Computed values

formula; case; functional; remark; log10 of the net rate per site in s⁻¹ at 150 °C, ignoring competing reactions; log10 of the net rate per site in s⁻¹ at 250 °C, ignoring competing reactions; log10 of the net rate per site in s⁻¹ at 350 °C, ignoring competing reactions
amorphous SiO₂ surface with an OH density of 4.1 nm⁻²; "reaction Mo(MeCp)(CO)2(NO) → Mo(MeCp)(CO)(NO)* + CO (Mo(MeCp)(CO)2(NO) = dicarbonyl(methylcyclopentadienyl)(nitrosyl)molybdenum) at a full inhibitor layer of bis(dimethylamino)dimethylsilane (bound by SiMe2(NMe2)2 + H* → SiC4H12N* + C2H7N; 2.1 per nm²), cell footprint 1.45 nm², gas pressure set to 10 Pa"; transition-state theory on rev-vdW-DF2//r2SCAN+rVV10; "not checked against measurements; an unconfirmed saddle; one patch of a glass that a learned potential made; the separated products may be too high; the slab has a lower form; with estimated vibrations"; -22.3; -18.4; -15.8
amorphous HfO₂ surface with an OH density of 6.7 nm⁻²; "reaction [C4H9S]* + ZrCl4 → Cl* + [C4H9S]ZrCl3 at a full inhibitor layer of butanethiol (bound by BuSH + OH* → C4H9S* + H2O; 3.3 per nm²), cell footprint 1.19 nm², gas pressure set to 10 Pa"; transition-state theory on r2SCAN+rVV10; "not checked against measurements; in the adsorbed product the ligand only bridges to the surface; no saddle was found; one patch of a glass that a learned potential made; the products lie above the transition state; with estimated vibrations"; -0.5; 3.4; 3.9
clean TiN(100) surface; "reaction Ru(tmm)(CO)3 → Ru(tmm)(CO)2* + CO* (Ru(tmm)(CO)3 = tricarbonyl(trimethylenemethane)ruthenium) at a full inhibitor layer of methanesulfonic acid (bound by MeSO3H → CH3SO3* + ½ H2; 5.6 per nm²), cell footprint 1.78 nm², gas pressure set to 10 Pa"; transition-state theory on rev-vdW-DF2//r2SCAN+rVV10; "not checked against measurements; a surface atom is drawn up, over an unknown barrier; from a constrained structure, not a true saddle; its electronic state is in doubt; the final products' energy is unknown; with estimated vibrations"; -72.4; -59.0; -49.9
bare Cu(111) surface; "reaction [C4H10O3Si]* + Ru(tmm)(CO)3 → [C4H10O3Si]Ru(tmm)(CO)2* + CO (Ru(tmm)(CO)3 = tricarbonyl(trimethylenemethane)ruthenium) at a full inhibitor layer of butyltrihydroxysilane (bound by Si(nBu)(OH)3 → SiC4H11O3* + ½ H2; 5.4 per nm²), less one molecule per cell,, cell footprint 1.48 nm², gas pressure set to 10 Pa"; transition-state theory on r2SCAN+rVV10; "not checked against measurements; a lower path may exist; from a constrained structure, not a true saddle; the final products' energy is unknown; the reference layer relaxed to a lower form; with estimated vibrations"; -46.3; -37.6; -31.8
bare Ru(0001) surface; "reaction Hf(NMe2)4 → C8H23HfN4* + H* (by C-H scission; Hf(NMe2)4 = tetrakis(dimethylamido)hafnium) at a full inhibitor layer of pentanenitrile (bound by BuCN → C5H8N* + ½ H2; 2.5 per nm²), cell footprint 1.57 nm², gas pressure set to 10 Pa"; transition-state theory on r2SCAN+rVV10; "not checked against measurements; assumes that the H is carried off; with estimated vibrations"; -1.8; -2.7; -3.3
bare W(110) surface; "reaction HfCl4 → HfCl3* + Cl* at a full inhibitor layer of octylphosphonic acid (bound by OctPO3H2 → PC8H18O3* + ½ H2; 5.4 per nm²), less one molecule per cell,, cell footprint 1.48 nm², gas pressure set to 10 Pa"; transition-state theory on r2SCAN+rVV10; "not checked against measurements; a structure isn't fully relaxed; an upper limit; from a constrained structure, not a true saddle; the final products' energy is unknown; the reference layer relaxed to a lower form; the top may be a constrained point on the way into the layer; the true top may be higher; with estimated vibrations"; -19.3; -15.8; -13.4